Task: estimate the r2SCAN+rVV10 result for 3R-Nb2CS2.
Answer: crystal density 5.47 g/cm3, cohesive energy 6.50 eV atom⁻¹ and density of states at the Fermi level 0.16 per eV per atom

Q: What does r2SCAN give for SrCa3Mg2P4 (P21, no. 4)?
A: The cell volume per atom is 24.1 Å^3/atom.

Q: What does r2SCAN give for LaCo3 (R-3m, no. 166)?
A: The energy relative to competing phases is -16 meV/atom and the density of states at the Fermi level is 0.81 per eV per atom.

Task: estimate the r2SCAN result for Np2SnGe2 (P4/mbm).
Answer: total magnetic moment per atom 0.00 μ_B/atom

Q: What does r2SCAN+rVV10 give for NaMn2CrO6 (C2/m, no. 12)?
A: The cell volume per atom is 11.4 Å^3/atom.

Q: What does PBE give for Y3InB (Pm-3m)?
A: The cell volume per atom is 25.7 Å^3/atom.

Q: What does r2SCAN give for LaNiIr4 (Ima2, no. 46)?
A: The shear modulus μ is 86 GPa and the modulus of elasticity is 229 GPa.

Q: What does r2SCAN give for NpNi (Fd-3m, no. 227) (treated as non-magnetic)?
A: The crystal density is 17.45 g/cm3, the cohesive energy is 4.64 eV atom⁻¹ and the density of states at the Fermi level is 1.356 per eV per atom.

Measurements on Fe2Si (phase not stated) find a density of 7 g/cm³.
Task: estimate the r2SCAN result for diiron silicide (P-3m1, no. 164).
Answer: crystal density 7.30 g/cm3

Task: estimate the r2SCAN result for Pt2In3 (P-3m1, no. 164).
Answer: crystal density 12.13 g/cm3, energy relative to competing phases 14 meV/atom, cohesive energy 4.31 eV atom⁻¹ and density of states at the Fermi level 0.21 per eV per atom

Q: What does r2SCAN give for K4Nb3O8(OH)2 (Amm2, no. 38)?
A: The shear modulus μ is 71 GPa and the modulus of elasticity is 175 GPa.

Q: What does r2SCAN give for La2CdGeO6 (R-3, no. 148)?
A: The crystal density is 7.12 g/cm3, the energy relative to competing phases is 52 meV/atom and the cohesive energy is 5.68 eV atom⁻¹.

Q: What does HSE06 give for K2SrGe4 (R3m, no. 160)?
A: The cell volume per atom is 30.8 Å^3/atom.

Task: estimate the r2SCAN result for NaLuHf2O4F4 (I-42m, no. 121).
Answer: ΔHf -3.75 eV atom⁻¹

Task: estimate the PBE result for FePdPt (Imm2, no. 44).
Answer: cell volume per atom 14.5 Å^3/atom

Q: What does r2SCAN give for Sr2CoRuO6 (P-1, no. 2)?
A: The computed band gap is 0.66 eV.

Q: What does r2SCAN+U give for LuCoF6 (P-1, no. 2)?
A: The computed minimum direct band gap is 2.34 eV.

Q: What does r2SCAN give for Sr4Fe4O11 (Pmmm, no. 47)?
A: The total magnetic moment per atom is 0.00 μ_B/atom.

Task: estimate the r2SCAN result for LiIrCdH6 (F-43m).
Answer: total magnetic moment per atom 0.00 μ_B/atom

Task: estimate the r2SCAN+U result for Ca4FeO5 (C2/m, no. 12).
Answer: total magnetic moment per atom 0.00 μ_B/atom

Q: What does r2SCAN give for SrSiTeO6 (P312)?
A: The energy relative to competing phases is 9 meV/atom.

Q: What does PBE against the same mixture give for ScAlN2 (R-3m, no. 166) (compare: mixture)?
A: The PBE decomposition energy Ed (compound minus competing-phase mixture) is 172 meV/atom.

Task: estimate the r2SCAN result for ZnCoSe2 (P-4m2).
Answer: total magnetic moment per atom 0.00 μ_B/atom

Task: estimate the r2SCAN+U result for Cs3Mn2O6 (R3m).
Answer: crystal density 4.55 g/cm3

Q: What does r2SCAN give for TiSi2O6 (C2/c)?
A: The computed minimum direct band gap is 3.91 eV.

Q: What does HSE06 give for Ca3Cu2Zn2P4 (P-3m1)?
A: The computed minimum direct band gap is 1.14 eV.

Task: estimate the r2SCAN result for BaMnO2 (I-42d, no. 122).
Answer: maximal altermagnetic spin-splitting energy 0.04 eV and energy of the lowest non-altermagnetic order relative to the lowest altermagnetic order 18.4 meV per magnetic atom

Measurements on TeO2 (P41212) find a density of 5.99 g/cm³ (paratellurite, 298 K) and a cohesive energy of 3.57 eV per atom (heats of formation).
Q: What does r2SCAN give for α-TeO2 (P41212)?
A: The crystal density is 5.86 g/cm3, the energy relative to competing phases is -63 meV/atom and the cohesive energy is 3.71 eV atom⁻¹.

Q: What does r2SCAN give for CsKP4O11 (C2)?
A: The total magnetic moment per atom is 0.00 μ_B/atom.

Q: What does r2SCAN+rVV10 give for Cs2MgH4 (I4/mmm, no. 139)?
A: The ΔHf is -0.36 eV atom⁻¹.

Q: What does r2SCAN give for Cs3Ca2Br4Cl3 (I4/mmm)?
A: The cell volume per atom is 37.8 Å^3/atom.

Task: estimate the r2SCAN result for MgH(BH4) (F222, no. 22).
Answer: total magnetic moment per atom 0.00 μ_B/atom